r²SCAN+rVV10 with HSE06 band edges gives a Co-for-Ge substitution ($\mathrm{Co_{Ge}}$) in α-GeTe (remark: spin-orbit coupling matters here, and is left out; less sure for a partly filled d or f shell; this method missed its lab check) a (-/0) charge transition level above the VBM of 0.06 eV and a (-/0) charge transition level below the CBM of 0.66 eV. ωB97M-V//ωB97X-D3(BJ) predicts that gaseous HfCl3(NCMe) (name: (acetonitrile)trichlorohafnium) (remark: not checked against measurements) has an electron affinity (adiabatic) of 1.67 eV. HSE06 gives migration of the C interstitial in cassiterite (SnO$_{2}$) (path: the lowest for long-range travel along one line, charge +4) (remark: a rival form or path lies close; not checked against measurements) a migration volume ΔV$_{m}$ = ∂E$_{m}$/∂P of -1.4 Å3, a ∂E$_{m}$/∂ε$_{biax}$ in the (001) plane, tensile strain positive of 168 meV/%, a min. dE_m/dε over orientations (uniaxial stress ∥ [100], tensile ε > 0) of 7 meV/% and a maximum strain derivative of the migration barrier over orientations, uniaxial stress along [100] (tensile strain positive) of 63 meV/%. HISS predicts that an O vacancy near the interface of SiO$_{2}$ on polar GaN surfaces (1.4 Å into amorphous SiO$_{2}$ from interface 2 (N face, (000$\bar{1}$), of GaN), site bonded to 2 Si) (remark: one site in one model; a metastable level in HSE06; the same calculation in HSE06 missed its lab check) has a defect transition level (+1/0) above E$_{V}$ of GaN of 1.56 eV. harmonic transition-state theory on rev-vdW-DF2 gives P2* → 2 P* on Al/Co-terminated CoAl(110) (remark: this method missed its lab check on barriers; the saddle has no imaginary mode on a rigid slab) a log₁₀ of the forward rate constant k$_{f}$ (s⁻¹) at 200 °C of 10.9, a log₁₀ of the forward rate constant k$_{f}$ (s⁻¹) at 300 °C of 11.2, a log₁₀ of the forward rate constant k$_{f}$ (s⁻¹) at 400 °C of 11.4 and a log10 k$_{b}$ (s⁻¹ per site, unit coverages) at 300 °C of 4.6. LAK + Landauer transport predicts that substitutional Ta on Ti sites at the (011) twin boundary in C54 TiSi$_{2}$ (3.53 solute atoms per nm², with a the shortest axis and c the longest) (remark: the same calculation in r2SCAN missed its lab check on pure metals' clean boundaries; the solute hardly binds there; the solute's site lies off the boundary plane; may not be converged) has a change in specific resistance relative to the clean grain boundary of 0.263 fΩ m², an ASR (area-specific resistance) of 1.08 fΩ m², an average electron reflection coefficient of 39.9 % and a Landauer conductance per unit cross-sectional area of 0.3701 ×10¹⁵ S/m². r2SCAN predicts that a free-standing 1.17 nm thick (001) film of MoSi$_{2}$ [I4/mmm] (conduction along [010] at 300 K, partitioned by atomic-sphere projection weights, slab of 9 atomic layers cleaved to leave Si 1.29 Å above the underlying Mo plane on each face, ordered array of 9.7 Cl adatoms per nm² on the upper face) (remark: the adsorbed atoms are so close that they probably repel and overlap) has a fraction of the ballistic conductance carried by layer 6 from the top (Si) of 1.0 %, a fraction of the ballistic conductance carried by layer 7 from the top (Si) of 0.7 %, a fraction of the ballistic conductance carried by layer 8 from the top (Mo) of 25.5 % and a fraction of the ballistic conductance carried by layer 9 from the top (Si) of 8.2 %. r²SCAN+rVV10 gives the reaction Si-N + NH3 → Si-NH2 + H-N of one molecule with one Si-N bond in amorphous-phase Hf$_{2}$Si$_{2}$O$_{5}$N$_{2}$ (at one 1.7 Å bond picked as typical, with the attacked Si bonded to 2 O and 2 N, and the leaving N to 3 Si at angles of 122° and 123° to the bond, at the transition state) (remark: a learned potential made the glass; the attacked bond doesn't fully break; a higher saddle may lie on the way) a Bader charge on the attacked Si atom of 3.16 e, a Bader charge on the leaving N atom of -2.14 e, a Bader charge of the nitrogen from the molecule of -1.51 e and a Bader effective charge of the H atom that undergoes transfer of 0.50 e.